Relaxed structures from a DFT study of the reaction Si-H + HBr → Si-Br + H2 of one molecule with one Si-H bond in hydrogenated amorphous silicon carbide (SiC:H) with 42% H (modelled as Si40C44H60)

They can include metastable forms, forms that only their symmetry keeps from distorting, and reference structures, such as a clean host or a free molecule. Many lattices were held, and may come from another functional. Learned potentials proposed many of the starting structures, and made any amorphous part.

A cell of the film after the reaction, with the volatile product taken out (1 Br, 44 C, 59 H and 40 Si atoms), relaxed in r2SCAN+rVV10:
144
Lattice="10.943 0.0954 0.0464 0.0958 11.2304 -0.11 0.0471 -0.1086 11.5707" pbc="T T T"
H 4.655 2.115 0.031
Si 9.552 3.138 0.067
C 7.816 3.97 0.092
Si 8.34 5.761 0.051
H 0.7 7.495 0.079
H 7.028 7.874 0.128
H 7.807 10.944 0.097
H 3.008 1.082 0.181
C 6.803 6.809 0.228
H 5.568 11.021 0.272
Si 3.951 4.361 0.402
Si 1.645 9.65 0.8
C 0.244 10.883 0.775
Si 3.002 6.928 0.876
C 1.345 7.808 0.902
H 2.715 3.847 1.066
H 10.549 5.971 1.105
C 4.465 8.062 1.185
H 10.259 10.64 1.281
H 0.524 0.487 1.494
C 6.936 1.813 1.532
C 9.529 5.91 1.502
H 5.986 1.266 1.617
Si 6.859 3.721 1.713
C 5.27 4.818 1.706
H 0.276 2.856 1.823
C 10.12 2.969 1.849
Si 5.774 6.729 1.752
H 0.859 7.493 1.826
H 2.891 5.978 2.021
H 9.341 6.864 1.991
H 3.071 11.192 2.05
C 2.638 10.207 2.269
H 7.536 1.424 2.369
H 9.77 2.066 2.362
H 4.783 4.518 2.643
Si 9.504 4.509 2.744
Si 3.931 8.978 2.699
H 10.113 8.472 2.776
H 7.635 7.634 3.024
H 1.962 10.359 3.12
C 7.737 4.234 3.331
H 4.674 1.085 3.412
C 6.686 7.197 3.388
H 3.243 7.853 3.435
H 9.325 0.105 3.836
C 10.372 8.155 3.791
H 10.437 4.801 3.872
H 10.189 7.087 3.902
H 0.513 8.216 3.865
H 7.773 3.328 3.964
H 4.584 5.608 4.019
C 5.048 9.681 3.96
H 0.154 10.817 3.97
H 2.167 1.405 4.144
H 5.272 2.757 4.327
Si 6.983 5.65 4.381
Si 5.125 0.223 4.53
H 7.552 0.453 4.451
C 10.112 10.975 4.496
Si 6.228 8.501 4.724
C 5.151 5.379 4.93
Si 9.602 9.274 5.045
H 2.59 3.677 5.097
C 6.801 0.637 5.226
H 9.209 5.791 5.264
H 2.501 9.043 5.297
H 2.882 6.68 5.415
H 6.868 1.694 5.492
Si 4.918 3.629 5.466
Si 3.906 9.509 5.484
Si 2.501 1.38 5.599
H 9.886 2.256 5.564
C 7.781 9.125 5.559
C 8.256 5.957 5.785
C 3.857 0.141 5.934
H 0.95 5.774 5.858
C 3.085 3.18 5.962
Si 10.166 0.883 6.07
H 0.231 4.19 6.118
Si 4.186 6.486 6.113
H 1.343 10.778 6.082
C 5.009 8.148 6.266
C 1.053 0.591 6.509
Si 7.417 10.75 6.543
C 0.767 5.006 6.618
Si 8.411 7.715 6.681
C 6.196 3.666 6.832
H 0.112 8.015 6.76
C 10.111 8.657 6.754
Si 7.869 4.552 7.057
H 6.431 2.662 7.192
H 9.853 3.003 7.244
Si 2.365 4.331 7.336
H 0.102 5.419 7.383
C 8.945 0.303 7.46
Si 4.523 0.4 7.629
H 5.315 1.62 7.566
C 3.757 5.572 7.701
C 9.057 3.284 7.937
C 5.988 10.391 7.863
Si 5.723 8.49 7.993
H 1.293 7.119 8.067
H 2.755 9.427 8.099
Si 9.92 10.012 8.104
Si 5.068 4.305 8.204
Si 1.349 0.633 8.344
C 7.458 7.751 8.323
H 0.488 1.779 8.698
H 9.588 3.898 8.669
Si 7.665 5.929 8.831
C 3.198 0.865 8.943
Si 8.646 1.651 8.865
C 2.097 3.687 9.094
C 1.63 7.328 9.086
C 0.479 10.447 9.074
H 1.172 3.154 9.287
Si 3.355 6.586 9.255
Si 1.833 9.173 9.278
Si 3.686 2.712 9.359
Si 8.186 9.189 9.404
C 6.204 4.932 9.519
C 4.81 7.78 9.52
Si 6.528 10.93 9.559
H 2.057 4.586 9.72
H 9.854 5.112 9.748
C 6.995 1.516 9.799
H 9.703 6.848 9.813
H 0.921 6.85 9.768
C 9.153 5.921 9.944
Si 6.481 3.291 10.43
Si 5.508 6.303 10.534
Si 3.437 0.061 10.65
C 9.49 1.458 10.631
H 1.204 1.187 10.748
Si 10.964 0.365 10.804
C 2.714 9.638 10.819
C 5.255 10.578 10.863
C 4.71 2.892 10.961
C 3.711 5.82 10.989
Si 4.448 8.886 11.031
H 10.608 3.945 11.053
Br 9.278 8.758 11.358
Si 7.825 1.044 11.469

A cell of the film after the gas was taken out (44 C, 60 H and 40 Si atoms), relaxed in r2SCAN+rVV10:
144
Lattice="10.943 0.0954 0.0464 0.0958 11.2304 -0.11 0.0471 -0.1086 11.5707" pbc="T T T"
H 4.729 2.108 0.005
Si 9.61 3.081 0.028
Si 8.408 5.72 0.036
H 0.771 7.322 0.008
H 7.24 7.865 0.045
C 7.889 3.938 0.07
H 7.88 10.868 0.094
H 3.05 1.09 0.164
C 6.913 6.82 0.209
H 5.588 11.051 0.233
Si 4.035 4.36 0.377
H 10.077 9.669 0.384
C 10.866 10.415 0.552
Si 1.596 9.509 0.698
Si 3.099 6.884 0.832
C 1.414 7.663 0.824
H 2.789 3.862 1.036
H 10.638 5.876 1.035
C 4.516 8.079 1.145
C 6.986 1.785 1.515
C 9.626 5.873 1.455
H 10.617 10.989 1.455
H 6.03 1.253 1.619
Si 6.93 3.703 1.688
C 5.358 4.825 1.67
Si 5.858 6.757 1.716
H 0.345 2.797 1.783
C 10.189 2.929 1.809
H 0.93 7.373 1.759
H 9.49 6.847 1.922
H 2.909 11.184 1.944
H 3.039 5.952 1.992
C 2.526 10.181 2.173
H 9.828 2.035 2.332
H 7.588 1.401 2.354
H 4.869 4.54 2.61
Si 3.892 8.995 2.631
Si 9.585 4.481 2.706
H 10.134 8.526 2.696
H 7.697 7.652 3.009
H 1.865 10.294 3.041
C 7.815 4.224 3.294
H 3.185 7.871 3.349
H 4.68 1.087 3.399
C 6.748 7.206 3.361
C 10.389 8.207 3.711
H 9.353 0.169 3.828
H 10.522 4.763 3.833
H 10.196 7.14 3.825
H 0.531 8.255 3.786
H 7.847 3.328 3.942
C 5.017 9.667 3.914
H 4.665 5.599 3.995
H 0.182 10.883 3.974
H 2.178 1.415 4.119
H 5.354 2.761 4.292
Si 7.061 5.647 4.342
H 7.547 0.416 4.419
Si 5.124 0.205 4.506
C 10.133 11.024 4.487
Si 6.247 8.511 4.68
C 5.236 5.375 4.905
Si 9.628 9.306 4.993
H 2.681 3.69 5.06
C 6.808 0.61 5.203
H 9.292 5.77 5.215
H 2.503 9.006 5.296
H 6.878 1.672 5.446
Si 5.003 3.624 5.439
H 2.967 6.66 5.378
C 7.806 9.133 5.511
Si 3.907 9.487 5.461
Si 2.521 1.399 5.572
H 9.817 2.285 5.613
C 8.338 5.934 5.736
H 1.02 5.769 5.818
C 3.846 0.121 5.902
C 3.164 3.183 5.926
Si 10.161 0.913 6.082
H 0.318 4.178 6.083
Si 4.27 6.485 6.084
H 1.333 10.85 6.105
C 5.056 8.165 6.242
C 1.059 0.674 6.511
Si 7.447 10.739 6.529
C 0.847 5.002 6.581
Si 8.46 7.706 6.613
H 0.159 8.017 6.663
C 10.151 8.652 6.678
C 6.282 3.648 6.81
Si 7.965 4.531 7.027
H 6.509 2.64 7.168
Si 2.45 4.337 7.298
H 0.178 5.411 7.345
H 10.031 3.069 7.41
C 8.965 0.268 7.464
H 5.3 1.624 7.495
Si 4.518 0.395 7.581
C 3.85 5.567 7.669
C 6.012 10.406 7.838
C 9.125 3.274 7.989
H 1.414 7.105 7.983
Si 5.811 8.496 7.971
H 2.84 9.438 8.042
Si 9.932 9.942 8.092
Si 5.156 4.3 8.179
C 7.53 7.735 8.242
Si 1.374 0.651 8.342
Si 8.691 1.615 8.849
H 0.535 1.762 8.83
H 9.506 3.888 8.811
Si 7.753 5.93 8.786
C 3.227 0.874 8.929
C 1.723 7.318 9.011
C 0.535 10.421 8.996
C 2.17 3.701 9.057
H 1.241 3.169 9.239
Si 3.45 6.581 9.22
Si 1.902 9.165 9.2
Si 3.75 2.719 9.338
C 6.299 4.933 9.488
C 4.895 7.785 9.492
Si 6.429 11.091 9.48
Si 8.501 8.802 9.588
H 2.119 4.604 9.676
H 10.028 5.26 9.723
H 0.993 6.842 9.672
H 7.714 10.21 9.739
C 7.029 1.55 9.782
C 9.227 5.964 9.951
H 9.682 6.967 9.976
Si 6.55 3.31 10.418
Si 5.616 6.317 10.502
Si 3.438 0.055 10.635
C 9.516 1.389 10.615
Si 10.933 0.205 10.77
C 2.744 9.613 10.775
C 5.28 10.6 10.826
C 4.778 2.889 10.939
C 3.821 5.809 10.946
H 1.19 0.964 10.982
H 10.658 3.876 10.978
Si 4.5 8.889 10.991
Si 7.859 0.982 11.462

A cell of the film with the gas or its products, at a minimum along the reaction's path (1 Br, 44 C, 61 H and 40 Si atoms), relaxed in r2SCAN+rVV10:
146
Lattice="11.5108 0.0147 0.3365 0.017 11.3964 0.351 0.337 0.3487 11.2962" pbc="T T T"
C 2.875 0.76 0.246
H 0.548 6.618 0.344
H 7.386 1.283 0.386
Si 1.113 1.46 0.416
H 10.216 3.82 0.448
H 6.543 8.117 0.513
C 4.708 3.411 0.568
H 8.836 6.231 0.609
C 7.99 0.517 0.921
C 11.131 0.327 0.989
Si 10.249 8.127 0.965
H 5.562 3.029 1.14
H 5.332 10.133 1.091
Si 9.587 1.485 1.228
H 3.991 3.818 1.285
H 6.854 5.36 1.462
C 9.362 6.599 1.5
H 10.131 5.842 1.722
Si 1.62 8.907 1.702
C 1.045 2.489 1.997
H 1.797 3.289 2.045
H 0.07 2.978 2.109
C 5.23 10.494 2.121
Si 3.553 11.417 2.229
Si 6.703 0.144 2.289
H 1.877 5.693 2.26
H 4.663 6.676 2.279
H 6.643 8.418 2.381
C 11.173 8.913 2.445
H 6.178 1.523 2.534
H 7.767 4.262 2.475
C 7.144 5.167 2.504
H 9.63 1.996 2.63
Si 2.274 7.05 2.716
H 8.222 8.978 2.778
C 2.726 9.862 2.904
Si 10.998 10.7 2.861
H 6.234 4.931 3.049
Si 8.247 6.633 2.954
H 3.754 2.25 3.05
C 4.146 7.193 3.104
C 7.421 8.303 3.142
Si 4.394 9.109 3.195
C 3.337 1.256 3.254
H 9.618 10.902 3.351
Si 1.489 1.454 3.541
H 11.37 4.967 3.822
C 0.615 11.168 4.015
H 3.85 0.869 4.142
C 1.194 7.737 4.191
Si 10.833 8.103 4.213
H 4.073 4.798 4.312
H 1.847 5.078 4.323
C 7.276 10.996 4.361
C 9.348 6.648 4.47
Si 1.778 9.7 4.48
H 8.318 11.285 4.496
H 0.593 3.403 4.609
H 6.668 0.233 4.691
Si 4.477 6.189 4.697
Si 6.882 9.198 4.727
H 8.518 3.719 4.766
Si 10.426 5.249 4.945
C 5.034 9.265 4.936
C 1.217 2.614 5.039
H 9.979 2.767 5.032
H 6.419 4.777 4.97
H 9.763 0.448 5.059
H 2.2 3.092 5.166
Si 1.562 6.224 5.208
C 9.459 3.682 5.331
C 6.234 5.771 5.397
H 4.755 8.305 5.402
H 4.487 0.364 5.796
Si 7.945 6.58 5.825
C 10.552 9.176 5.776
Si 10.98 11.052 5.755
C 3.162 6.622 6.074
C 7.53 8.323 6.282
Si 4.366 10.288 6.339
H 5.923 5.535 6.428
C 11.454 5.942 6.413
C 2.484 9.834 6.367
H 8.245 11.498 6.504
Si 0.592 2.144 6.76
H 3.391 5.892 6.867
Si 9.035 9.168 6.898
C 11.518 0.367 7.049
Si 11.359 7.812 6.996
Si 2.293 8.072 6.997
Si 9.154 3.785 7.163
C 8.406 5.538 7.407
C 8.45 10.924 7.41
H 5.343 7.173 7.529
H 8.125 2.822 7.652
Si 6.343 8.246 7.734
H 7.4 5.235 7.753
C 5.47 9.886 7.845
Si 1.495 10.787 7.837
H 3.771 0.362 7.91
H 6.359 1.08 7.882
H 1.666 4.695 7.858
C 10.804 3.352 8.003
Si 11.707 4.966 7.963
C 9.965 8.099 8.236
H 4.569 2.614 8.304
Si 6.857 11.074 8.395
Si 9.951 11.425 8.405
C 2.825 0.277 8.461
Si 2.203 2.05 8.555
H 4.842 9.869 8.745
Si 8.832 6.744 8.79
C 2.694 7.861 8.803
C 3.804 2.953 9.019
H 3.786 4.045 8.97
H 2.628 6.784 8.992
H 3.744 8.116 8.989
H 11.359 5.809 9.133
C 7.28 7.681 9.289
Si 10.367 9.46 9.443
C 0.603 10.08 9.388
H 1.797 4.923 9.588
C 9.918 0.914 9.664
Si 10.694 2.622 9.765
H 6.592 6.967 9.774
C 0.931 2.027 9.898
H 9.294 5.985 9.985
Si 1.623 8.716 10.081
C 7.208 10.708 10.176
H 4.752 10.848 10.432
H 5.649 1.602 10.475
H 11.405 6.979 10.545
Si 7.652 8.949 10.632
Si 3.324 11.14 10.587
H 6.349 11.089 10.73
Si 4.407 2.382 10.753
Si 11.585 11.712 10.753
C 0.408 7.628 10.915
Br 2.213 4.987 10.966
Si 8.758 11.272 11.034
C 9.441 9.453 11.103
H 8.927 3.696 11.216
H 5.4 4.591 11.243
C 9.961 3.341 11.331
C 2.7 9.536 11.312
H 3.622 8.942 11.463

A cell of the film with the gas or its products, at a minimum along the reaction's path (1 Br, 44 C, 61 H and 40 Si atoms), relaxed in r2SCAN+rVV10:
146
Lattice="11.5108 0.0147 0.3365 0.017 11.3964 0.351 0.337 0.3487 11.2962" pbc="T T T"
C 2.81 0.765 0.341
H 0.579 6.465 0.288
H 7.358 1.271 0.426
H 2.895 4.305 0.364
Si 1.053 1.458 0.485
C 3.866 3.811 0.478
H 10.184 3.822 0.502
H 6.495 8.122 0.564
H 8.869 6.172 0.697
C 7.959 0.515 0.98
Si 10.266 8.083 1.018
C 11.081 0.327 1.057
H 5.282 10.152 1.148
Si 9.545 1.488 1.29
H 4.109 3.773 1.545
H 6.835 5.372 1.518
C 9.379 6.569 1.584
H 10.145 5.822 1.847
Si 1.598 8.914 1.787
C 0.983 2.53 2.032
H 1.716 3.348 2.06
C 5.187 10.506 2.182
Si 6.657 0.168 2.337
H 1.84 5.699 2.303
H 4.631 6.683 2.347
Si 3.508 11.423 2.309
H 6.629 8.428 2.43
H 6.128 1.554 2.549
H 11.507 3.005 2.494
H 7.726 4.269 2.548
C 11.156 8.907 2.506
C 7.116 5.183 2.564
H 9.584 1.999 2.693
Si 2.239 7.047 2.79
H 8.208 8.993 2.825
Si 10.96 10.695 2.924
Si 8.233 6.642 3.019
C 2.695 9.869 2.991
H 3.704 2.277 3.087
H 6.201 4.966 3.109
C 4.113 7.201 3.17
C 7.409 8.318 3.191
C 3.29 1.285 3.309
Si 4.363 9.117 3.261
H 9.58 10.88 3.421
Si 1.441 1.484 3.583
H 11.345 4.98 3.921
C 0.582 11.185 4.07
H 3.791 0.922 4.213
C 1.159 7.728 4.272
Si 10.809 8.106 4.287
H 4.05 4.814 4.384
H 1.811 5.082 4.406
C 7.238 11.027 4.409
H 8.275 11.334 4.545
C 9.318 6.662 4.55
Si 1.744 9.711 4.558
H 6.619 0.247 4.743
H 0.543 3.424 4.676
H 8.477 3.747 4.811
Si 4.448 6.211 4.764
Si 6.862 9.223 4.773
H 6.396 4.817 5.032
Si 10.391 5.261 5.032
C 5.013 9.288 4.994
H 9.742 0.468 5.125
C 1.173 2.631 5.09
H 5.827 2.564 5.074
H 9.927 2.78 5.085
H 2.157 3.111 5.209
Si 1.536 6.222 5.302
C 9.408 3.694 5.389
C 6.203 5.806 5.461
H 4.736 8.333 5.47
H 4.415 0.406 5.821
H 6.123 2.458 5.751
Si 10.959 11.072 5.82
Si 7.908 6.607 5.896
C 10.536 9.19 5.851
C 3.141 6.633 6.147
C 7.505 8.357 6.335
C 2.455 9.843 6.424
Si 4.334 10.333 6.379
H 5.889 5.56 6.49
C 11.425 5.946 6.518
H 8.24 11.526 6.561
Si 0.575 2.163 6.821
H 3.381 5.904 6.934
Si 9.009 9.188 6.962
C 11.505 0.379 7.12
Si 11.336 7.834 7.081
Si 2.294 8.084 7.083
Si 9.08 3.767 7.215
C 8.351 5.541 7.481
H 5.272 7.27 7.541
C 8.448 10.952 7.467
H 8.046 2.813 7.704
H 7.339 5.238 7.808
Si 6.296 8.314 7.771
C 5.471 9.978 7.874
Si 1.46 10.779 7.907
H 3.719 0.33 7.982
H 6.406 1.14 7.975
C 10.747 3.327 8.052
Si 11.402 5.036 8.11
C 9.911 8.103 8.302
H 4.639 2.223 8.504
Si 6.869 11.12 8.452
Si 9.94 11.431 8.472
Si 2.202 2.053 8.62
H 4.874 9.998 8.793
H 4.07 3.842 8.883
Si 8.748 6.763 8.866
C 2.822 8.09 8.869
H 3.663 8.786 8.932
C 2.792 11.654 8.883
Br 1.792 5.061 8.967
C 3.897 2.782 9.087
H 10.65 5.79 9.118
H 3.221 7.124 9.181
C 7.201 7.731 9.319
Si 10.331 9.455 9.508
C 0.566 10.064 9.465
C 9.899 0.903 9.737
Si 10.668 2.608 9.83
H 6.509 7.017 9.798
C 0.909 2.015 9.957
H 9.049 6.052 10.139
Si 1.626 8.726 10.151
C 7.194 10.726 10.237
H 11.403 6.999 10.513
H 4.727 10.935 10.507
Si 7.61 8.956 10.687
Si 3.283 11.165 10.667
H 6.343 11.124 10.793
Si 11.562 11.7 10.822
Si 4.259 2.486 10.928
C 0.438 7.561 10.936
H 5.665 1.987 11.058
Si 8.746 11.258 11.107
C 9.418 9.421 11.171
H 8.898 3.696 11.264
H 4.955 4.797 11.289
C 9.931 3.342 11.388
C 2.675 9.557 11.403
H 3.6 8.965 11.543

A cell of the film after the reaction, with the volatile product taken out (1 Br, 44 C, 59 H and 40 Si atoms), relaxed in r2SCAN+rVV10:
144
Lattice="11.5108 0.0147 0.3365 0.017 11.3964 0.351 0.337 0.3487 11.2962" pbc="T T T"
C 2.823 0.761 0.334
H 2.895 4.304 0.332
H 0.599 6.46 0.278
H 7.373 1.265 0.417
Si 1.067 1.454 0.478
C 3.864 3.812 0.469
H 10.202 3.816 0.495
H 6.514 8.115 0.556
H 8.889 6.166 0.689
C 11.095 0.322 1.049
C 7.974 0.51 0.972
Si 10.285 8.078 1.009
H 5.3 10.149 1.141
Si 9.559 1.483 1.282
H 4.084 3.78 1.541
H 6.849 5.383 1.506
C 9.399 6.564 1.576
H 10.164 5.817 1.841
Si 1.617 8.91 1.779
C 0.995 2.526 2.025
H 1.725 3.345 2.053
C 5.203 10.503 2.175
Si 6.672 0.166 2.33
H 1.857 5.695 2.297
H 4.648 6.68 2.34
Si 3.524 11.419 2.301
H 6.641 8.419 2.425
H 6.145 1.552 2.541
H 11.517 2.997 2.488
H 7.735 4.271 2.531
C 11.174 8.903 2.497
C 7.129 5.188 2.551
H 9.598 1.993 2.685
Si 2.257 7.043 2.783
H 8.218 8.995 2.807
Si 10.975 10.69 2.916
Si 8.251 6.641 3.01
C 2.712 9.865 2.983
H 3.72 2.273 3.08
H 6.213 4.973 3.096
C 4.131 7.197 3.163
C 7.426 8.317 3.182
C 3.304 1.282 3.3
Si 4.38 9.114 3.253
H 9.596 10.872 3.415
Si 1.456 1.48 3.575
H 11.363 4.976 3.912
C 0.597 11.181 4.062
H 3.805 0.92 4.204
C 1.177 7.724 4.264
Si 10.827 8.101 4.278
H 4.06 4.809 4.374
H 1.828 5.079 4.399
C 7.254 11.027 4.403
C 9.334 6.656 4.542
Si 1.761 9.708 4.55
H 8.292 11.332 4.535
H 6.638 0.25 4.737
H 0.572 3.427 4.672
H 8.501 3.738 4.796
Si 4.463 6.202 4.756
Si 6.88 9.221 4.765
H 6.406 4.793 5.028
Si 10.409 5.256 5.024
C 5.031 9.284 4.986
H 9.757 0.462 5.118
C 1.193 2.626 5.085
H 9.952 2.775 5.08
H 2.181 3.095 5.208
Si 1.554 6.218 5.296
C 9.429 3.688 5.381
C 6.218 5.786 5.455
H 4.754 8.329 5.462
H 4.447 0.405 5.813
C 10.552 9.185 5.842
Si 10.975 11.066 5.813
Si 7.923 6.597 5.888
C 3.158 6.63 6.139
C 7.52 8.348 6.325
C 2.474 9.842 6.416
Si 4.354 10.329 6.372
H 5.902 5.549 6.486
C 11.443 5.941 6.509
H 8.258 11.517 6.553
Si 0.591 2.158 6.814
H 3.398 5.902 6.928
Si 9.025 9.18 6.953
C 11.521 0.374 7.112
Si 11.354 7.83 7.072
Si 2.313 8.083 7.074
Si 9.095 3.76 7.206
C 8.368 5.535 7.473
H 5.291 7.261 7.536
C 8.464 10.943 7.459
H 8.059 2.806 7.689
H 7.357 5.232 7.804
Si 6.313 8.307 7.763
C 5.487 9.97 7.867
Si 1.477 10.775 7.9
H 3.736 0.327 7.975
H 6.422 1.133 7.962
C 10.761 3.322 8.044
Si 11.416 5.031 8.101
C 9.929 8.098 8.293
Si 6.885 11.114 8.444
H 4.658 2.215 8.502
Si 9.957 11.424 8.465
Si 2.217 2.049 8.613
H 4.887 9.99 8.783
H 4.09 3.835 8.877
Si 8.766 6.758 8.858
C 2.838 8.079 8.861
H 3.702 8.745 8.933
C 2.809 11.65 8.876
Br 1.805 5.046 8.958
C 3.914 2.776 9.081
H 10.671 5.789 9.11
H 3.203 7.098 9.167
C 7.219 7.724 9.311
Si 10.349 9.45 9.501
C 0.584 10.06 9.458
C 9.914 0.898 9.729
Si 10.682 2.603 9.822
H 6.528 7.01 9.79
C 0.924 2.01 9.95
H 9.068 6.046 10.13
Si 1.646 8.724 10.143
C 7.211 10.719 10.23
H 11.424 6.995 10.503
H 4.746 10.941 10.501
Si 7.629 8.95 10.678
Si 3.301 11.163 10.66
H 6.359 11.113 10.786
Si 11.577 11.696 10.815
Si 4.271 2.485 10.924
C 0.458 7.556 10.927
H 5.678 1.99 11.062
Si 8.762 11.252 11.1
C 9.436 9.415 11.163
H 8.914 3.695 11.259
H 4.962 4.796 11.292
C 9.947 3.337 11.381
C 2.695 9.553 11.395
H 3.62 8.961 11.535

A cell of the film with the gas or its products, at a minimum along the reaction's path (1 Br, 44 C, 61 H and 40 Si atoms), relaxed in r2SCAN+rVV10:
146
Lattice="10.943 0.0954 0.0464 0.0958 11.2304 -0.11 0.0471 -0.1086 11.5707" pbc="T T T"
H 4.665 2.129 0.027
Si 9.578 3.075 0.048
Si 8.387 5.723 0.041
H 0.744 7.298 -0.002
C 7.857 3.934 0.061
H 7.188 7.885 0.112
H 7.873 10.854 0.126
H 3.069 1.038 0.178
C 6.893 6.831 0.205
H 5.607 10.97 0.247
Si 3.98 4.403 0.279
H 10.056 9.649 0.483
H 2.555 4.122 0.596
C 10.849 10.392 0.619
Si 1.584 9.476 0.718
Si 3.079 6.869 0.807
C 1.388 7.631 0.817
H 10.602 5.86 1.077
C 4.495 8.055 1.151
C 6.927 1.778 1.51
C 9.584 5.86 1.483
H 10.636 10.964 1.532
H 5.957 1.262 1.558
C 5.298 4.826 1.623
Si 6.872 3.698 1.667
Si 5.82 6.734 1.705
H 0.263 2.737 1.835
C 10.113 2.907 1.834
H 0.912 7.325 1.751
H 3.011 5.912 1.948
H 2.897 11.129 1.926
H 9.447 6.83 1.96
C 2.516 10.136 2.193
H 9.713 2.018 2.339
H 7.482 1.384 2.375
Br 2.865 2.629 2.426
H 4.805 4.542 2.557
Si 3.885 8.961 2.645
Si 9.523 4.458 2.725
H 10.175 8.492 2.747
H 7.674 7.596 3.013
H 3.722 1.666 3.137
H 1.86 10.277 3.06
C 7.748 4.202 3.291
H 4.748 1.013 3.441
C 6.715 7.171 3.359
H 3.205 7.826 3.372
H 0.56 8.22 3.849
C 10.419 8.173 3.765
H 9.386 0.153 3.869
H 7.769 3.296 3.924
H 10.449 4.734 3.863
H 10.223 7.106 3.873
C 5.009 9.641 3.931
H 4.617 5.518 3.98
H 0.207 10.853 4.033
H 2.007 1.197 4.297
H 5.352 2.694 4.333
Si 7.01 5.614 4.349
H 7.55 0.397 4.432
C 10.152 10.998 4.535
Si 5.14 0.143 4.589
Si 6.238 8.475 4.682
C 5.189 5.319 4.896
Si 9.634 9.279 5.028
H 2.648 3.585 5.08
C 6.823 0.588 5.228
H 9.244 5.765 5.214
H 2.485 8.982 5.299
H 2.928 6.632 5.37
H 6.881 1.649 5.478
Si 4.975 3.573 5.46
C 7.802 9.104 5.516
Si 3.892 9.443 5.476
Si 2.486 1.312 5.684
H 9.862 2.263 5.666
C 8.295 5.92 5.748
H 1.005 5.717 5.804
C 3.852 0.069 5.958
C 3.139 3.11 5.958
Si 10.172 0.883 6.134
H 0.293 4.136 6.091
Si 4.234 6.44 6.066
C 5.036 8.111 6.225
H 1.312 10.783 6.227
Si 7.445 10.71 6.544
C 1.039 0.609 6.632
C 0.828 4.961 6.577
Si 8.438 7.688 6.635
H 0.13 7.988 6.728
C 10.131 8.636 6.733
C 6.267 3.626 6.821
Si 7.944 4.518 7.049
H 6.496 2.624 7.195
Si 2.428 4.299 7.306
H 0.164 5.386 7.338
C 8.96 0.251 7.487
H 5.304 1.596 7.531
H 10.019 3.07 7.474
Si 4.538 0.358 7.637
C 3.826 5.539 7.656
C 6.01 10.366 7.831
Si 5.771 8.475 7.94
C 9.097 3.259 8.035
H 1.398 7.11 7.968
H 2.794 9.434 8.06
Si 9.941 9.953 8.126
Si 5.138 4.285 8.183
C 7.492 7.734 8.262
Si 1.367 0.614 8.439
Si 7.751 5.934 8.804
Si 8.673 1.586 8.888
H 0.544 1.73 8.94
H 9.454 3.876 8.867
C 3.229 0.837 8.961
C 1.707 7.3 9
C 2.159 3.68 9.067
C 0.508 10.387 9.082
Si 3.441 6.584 9.188
Si 1.883 9.138 9.235
Si 3.736 2.687 9.334
H 1.224 3.167 9.268
Si 8.212 9.118 9.434
C 6.288 4.918 9.49
C 4.877 7.791 9.458
Si 6.567 10.871 9.527
H 2.138 4.584 9.687
H 10.031 5.316 9.743
H 0.99 6.794 9.652
C 7.022 1.46 9.805
C 9.22 6.01 9.971
H 9.641 7.019 9.952
Si 6.523 3.262 10.406
Si 5.612 6.332 10.472
Si 3.472 0.015 10.653
C 9.511 1.374 10.655
Si 10.917 0.19 10.845
H 8.672 8.618 10.752
C 2.735 9.583 10.797
C 5.291 10.536 10.837
C 4.745 2.882 10.926
C 3.836 5.86 10.897
H 10.629 3.876 11.01
Si 4.483 8.855 10.996
H 1.188 0.924 11.072
Si 7.842 0.966 11.477
